Interstitial H in Cu2InAlS4 in I-4 was studied in r2SCAN with HSE06 band edges, where its transition level above valence band (+1/-1) equals 1.32 eV and its transition level below conduction band (+1/-1) equals 0.75 eV.

Within DD-RSH-CAM, substitutional Mn on the In site (Mn(In)) in Na3Tm2InSe6 in C2/m, no. 12 (remark: 4f levels left out) is found to have a transition level above valence band (+1/0) of 0.23 eV, a transition level below conduction band (+1/0) of 2.44 eV, a transition level above valence band (0/-1) of 0.54 eV and a transition level below conduction band (0/-1) of 2.14 eV.

Ca on Y's site next to a vacancy of Y in cubic Y2O3 in Ia-3 was studied in r²SCAN (remark: the host may rearrange around Ca_Y–v_Y(+1); the host may rearrange around Ca_Y–v_Y(0)), where its transition level above valence band (+1/0) equals 0.29 eV.

Interstitial O (O(i)) in MgZnO2 in R-3m, no. 166 was studied in HSE06, where its transition level above valence band (+1/0) equals 0.25 eV, its transition level below conduction band (+1/0) equals 4.22 eV, its transition level above valence band (0/-2) equals 3.86 eV and its transition level below conduction band (0/-2) equals 0.60 eV.

Te on Sb's site in YPtSb in F-43m was studied in HSE06 (remark: further charges may be stable), where its transition level above valence band (+1/0) equals 0.79 eV and its transition level below conduction band (+1/0) equals 0.00 eV.

Within HSE06, substitutional Mn on the Sc site (Mn(Sc)) in monoclinic Sc2O3 (site 4i at 0.47 0 0.18) is found to have a transition level above valence band (+2/+1) of 0.12 eV, a transition level below conduction band (+2/+1) of 5.11 eV, a transition level above valence band (+1/0) of 2.03 eV, a transition level below conduction band (+1/0) of 3.20 eV, a transition level above valence band (0/-1) of 2.95 eV and a transition level below conduction band (0/-1) of 2.28 eV.

Within HSE06, Ag vacancy in AgCuCdSiTe4 in I-4 is found to have a transition level above valence band (0/-1) of 0.04 eV and a transition level below conduction band (0/-1) of 1.13 eV.

Substitutional O on the P site (O(P)) in In3AsP2 in Cc, no. 9 (site 4a at 0.38 0.42 0.13) was studied in r2SCAN+rVV10 with HSE06 band edges, where its transition level above valence band (+1/0) equals 0.98 eV and its transition level below conduction band (+1/0) equals 0.08 eV.

A vacant Cl site (Vac(Cl)) in Ca3AsCl3 in Pm-3m, no. 221 was studied in DD-RSH-CAM, where its transition level above valence band (+1/0) equals 2.25 eV, its transition level below conduction band (+1/0) equals 1.41 eV, its transition level above valence band (0/-1) equals 3.36 eV and its transition level below conduction band (0/-1) equals 0.31 eV.

The complex formed by substitutional Zr on the Al site and substitutional Ca on the Al site (Zr(Al)–Ca(Al)) in α-Al2O3 in R-3c, no. 167 was studied in HSE06, where its transition level above valence band (+2/+1) equals 0.32 eV, its transition level below conduction band (+2/+1) equals 7.78 eV, its transition level above valence band (+1/0) equals 0.68 eV, its transition level below conduction band (+1/0) equals 7.43 eV, its transition level above valence band (0/-1) equals 6.57 eV and its transition level below conduction band (0/-1) equals 1.54 eV.

Substitutional O on the As site (O(As)) in wurtzite InAs in P63mc, no. 186 was studied in r2SCAN+rVV10 with HSE06 band edges, where its transition level above valence band (+1/0) equals 0.46 eV and its transition level below conduction band (+1/0) equals 0.00 eV.

A vacant Nb site (Vac(Nb)) in NbRhGe in F-43m, no. 216 was studied in r2SCAN with HSE06 band edges, where its transition level above valence band (+1/0) equals 0.94 eV, its transition level below conduction band (+1/0) equals 0.40 eV, its transition level above valence band (0/-1) equals 0.99 eV, its transition level below conduction band (0/-1) equals 0.35 eV, its transition level above valence band (-1/-2) equals 1.06 eV and its transition level below conduction band (-1/-2) equals 0.28 eV.

Eu on Zn's site in ZnAl2S4 in Fd-3m was studied in HSE06, where its transition level above valence band (+1/0) equals 0.95 eV and its transition level below conduction band (+1/0) equals 2.48 eV.

Within HSE06, a Se-on-Cd antisite (Se(Cd)) in Cd4BeSe5 in I-4, no. 82 is found to have a transition level above valence band (+2/+1) of 0.15 eV, a transition level below conduction band (+2/+1) of 1.82 eV, a transition level above valence band (+1/0) of 0.43 eV, a transition level below conduction band (+1/0) of 1.54 eV, a transition level above valence band (0/-2) of 1.71 eV and a transition level below conduction band (0/-2) of 0.26 eV.

Within HSE06, substitutional Ti on the Ta site (Ti(Ta)) in Sr2GaTaO6 in I4/m, no. 87 is found to have a transition level above valence band (-1/-2) of 4.66 eV and a transition level below conduction band (-1/-2) of 1.00 eV.

Within HSE06, substitutional N on the O site (N(O)) in Sc3GaO6 in R-3, no. 148 (site 18f at 0.03 0.21 0.4) is found to have a transition level above valence band (+3/+2) of 1.02 eV, a transition level below conduction band (+3/+2) of 5.24 eV, a transition level above valence band (0/-1) of 2.26 eV and a transition level below conduction band (0/-1) of 4.01 eV.

Substitutional F on the Te site (F(Te)) in SrCaTeSe in R3m, no. 160 was studied in HSE06, where its transition level above valence band (+1/0) equals 2.31 eV and its transition level below conduction band (+1/0) equals 0.11 eV.

A vacant Ir site (Vac(Ir)) in Ir2S3 in Pbcn, no. 60 was studied in r2SCAN with HSE06 band edges (remark: further charges may be stable), where its transition level above valence band (-2/-3) equals 0.54 eV and its transition level below conduction band (-2/-3) equals 1.24 eV.

Substitutional N on the S site (N(S)) in tungstenite (WS2) in P63/mmc, no. 194 was studied in HSE06, where its transition level above valence band (0/-1) equals 0.22 eV and its transition level below conduction band (0/-1) equals 1.29 eV.

Within r2SCAN with HSE06 band edges, interstitial La in BaLa2O4 in Fd-3m (remark: further charges may be stable) is found to have a transition level above valence band (+3/+2) of 4.04 eV and a transition level below conduction band (+3/+2) of 0.80 eV.

A Cd-on-Cu antisite (Cd(Cu)) in stannite-type Cu2CdSnTe4 was studied in HSE06, where its transition level above valence band (+1/0) equals 0.69 eV and its transition level below conduction band (+1/0) equals 0.02 eV.

Substitutional K on the Ba site (K(Ba)) in BaCa5Te6 in C2/m, no. 12 was studied in DD-RSH-CAM, where its transition level above valence band (0/-1) equals 0.05 eV and its transition level below conduction band (0/-1) equals 2.64 eV.

Within HSE06, substitutional P on the N site (P(N)) in beta-Ge3N4 in P63/m, no. 176 (site 6h at 0.33 0.3 0.25) is found to have a transition level above valence band (+1/0) of 0.95 eV and a transition level below conduction band (+1/0) of 2.76 eV.

Substitutional Si on the vanadium site (Si(V)) in V2O5 in Pnma, no. 62 (site 4c at 0.07 0.25 0.11) was studied in HSE06, where its transition level above valence band (0/-1) equals 2.08 eV and its transition level below conduction band (0/-1) equals 1.48 eV.

Within DD-RSH-CAM, substitutional W on the Zr site (W(Zr)) in HfZrO4 in Cmmm, no. 65 is found to have a transition level above valence band (+2/+1) of 3.35 eV, a transition level below conduction band (+2/+1) of 3.09 eV, a transition level above valence band (+1/0) of 3.89 eV, a transition level below conduction band (+1/0) of 2.56 eV, a transition level above valence band (0/-1) of 4.44 eV and a transition level below conduction band (0/-1) of 2.00 eV.

A N-on-Al antisite (N(Al)) in GaAl2N3 in Cc, no. 9 (site 4a at 0.5 0.08 0.5) was studied in HSE06 (remark: further charges may be stable), where its transition level above valence band (+2/+1) equals 1.28 eV, its transition level below conduction band (+2/+1) equals 3.28 eV, its transition level above valence band (+1/0) equals 2.52 eV, its transition level below conduction band (+1/0) equals 2.05 eV, its transition level above valence band (0/-1) equals 2.55 eV and its transition level below conduction band (0/-1) equals 2.01 eV.

Substitutional K on the Ba site (K(Ba)) in BaLa2ZnO5 in I4/mcm, no. 140 was studied in r2SCAN with HSE06 band edges, where its transition level above valence band (0/-1) equals 0.49 eV and its transition level below conduction band (0/-1) equals 4.16 eV.

Within r²SCAN, the complex formed by Si at a substitutional site and S at a substitutional site (Si(Ge)–S(Ge)) in Ge-I is found to have a transition level above valence band (+2/+1) of 0.01 eV.

Within DD-RSH-CAM, substitutional N on the O site (N(O)) in LaZnPO in P4/nmm, no. 129 is found to have a transition level above valence band (0/-1) of 0.02 eV and a transition level below conduction band (0/-1) of 1.72 eV.

Within r2SCAN with HSE06 band edges, substitutional Cr on the Mg site (Cr(Mg)) in Mg6SeS5 in C2/m, no. 12 (site 4i at 0.26 0 0.75) is found to have a transition level above valence band (+1/0) of 1.93 eV, a transition level below conduction band (+1/0) of 1.60 eV, a transition level above valence band (0/-1) of 3.06 eV and a transition level below conduction band (0/-1) of 0.48 eV.

Within r2SCAN with HSE06 band edges, interstitial O in CuInW2O8 in C2/c (remark: further charges may be stable) is found to have a transition level above valence band (0/-2) of 0.30 eV and a transition level below conduction band (0/-2) of 1.38 eV.

Within r2SCAN with HSE06 band edges, a vacant Zr site (Vac(Zr)) in Pb3ZrTi2O9 in Pmm2, no. 25 (remark: further charges may be stable) is found to have a transition level above valence band (0/-2) of 0.57 eV, a transition level below conduction band (0/-2) of 2.81 eV, a transition level above valence band (-2/-4) of 0.61 eV and a transition level below conduction band (-2/-4) of 2.78 eV.